Simulation summary

Q: What does PBEsol give for Mo diffusion along the Σ3 (112)[1-10] symmetric tilt grain boundary in fcc Rh (remark: the same calculation in r2SCAN missed its lab check)?
A: The migration energy of the Mo–vacancy pair on Rh sites along [1-10] is 1.28 eV, the migration energy of the Mo–vacancy pair on Rh sites along [11-1] is 1.37 eV, the Mo interstitial(cy) migration barrier along [1-10] is 0.77 eV and the Mo interstitial(cy) migration barrier along [11-1] is 0.80 eV.